Compound	Symmetry	Case	Functional	Result
ScNi₄As₂	P4₂/mnm	Zr(Sc), sublattice concentration 1/4	HSE12	N(E) within ~0.4 eV of E_F 0.442 states/eV per atom
Hf₂Zr₂NbS₁₀	P3m1	P(S) (site 4 of 10), sublattice concentration 1/30	r2SCAN+D3(BJ)	N(E) within ~0.4 eV of E_F 0.271 states/eV per atom
Mg₂GdAg	I4/mmm	-	PBEsol	N(E) within ~0.4 eV of E_F 1.124 states/eV per atom; largest on-site spin moment 7.172 μ_B
Ta₄SiSe₈	F4̄3m	Bi(Si), sublattice concentration 1/4	r2SCAN	N(E) within ~0.4 eV of E_F 0.521 states/eV per atom
Pd₃Au₂SnAs₂	Cm	-	PBEsol	N(E) within ~0.4 eV of E_F 0.400 states/eV per atom
AlB2	P6/mmm	-	PBEsol	N(E) within ~0.4 eV of E_F 0.126 states/eV per atom
Zr₈Al₂C₃N₃	P3̄m1	-	r2SCAN	N(E) within ~0.4 eV of E_F 0.266 states/eV per atom
VGa₄	Im3̄m	-	BEEF-vdW	N(E) within ~0.4 eV of E_F 0.784 states/eV per atom; spin polarization near the Fermi level -13.87 %; largest on-site spin moment 0.441 μ_B
Mg2WRh3	P4/mmm	Ru substituting for Rh (next to 8 Mg and 4 Rh), 1 in 12	HSE06	N(E) within ~0.4 eV of E_F 0.514 states/eV per atom
Hf3Zr2Nb2N7	R3m	Sn substituting for Hf (site 2 of 3), 16.7% Sn	SG4	N(E) within ~0.4 eV of E_F 0.307 states/eV per atom
Ti3Ni4	R-3	Be substituting for Ni (14-fold site), 1 in 16	HISS	N(E) within ~0.4 eV of E_F 0.438 states/eV per atom
Pd₆CuBi	P4/mmm	-	r2SCAN+SOC	N(E) within ~0.4 eV of E_F 0.852 states/eV per atom
Sc₂GeSe₄	R3m	neutral V(Sc) (site 2 of 2), simulation box of 28 atoms	rVV10	N(E) within ~0.4 eV of E_F 0.285 states/eV per atom
Zr₃Ti₅N₈	R3̄m	O(N) (site 1 of 4), with 12.5% oxygen	HSE06	N(E) within ~0.4 eV of E_F 0.320 states/eV per atom
MnFe₆Ge	P6̄m2	Zn(Fe) (site 2 of 2), sublattice concentration 1/18	HSE06	N(E) within ~0.4 eV of E_F 0.317 states/eV per atom; spin polarization near the Fermi level -32.55 %; total spin magnetic moment of the cell 62.43 μ_B; largest on-site spin moment 4.077 μ_B
HfPt₄Se₁₀	P3̄m1	neutral V(Se) (site 2 of 5), simulation box of 45 atoms	optB88-vdW	N(E) within ~0.4 eV of E_F 0.229 states/eV per atom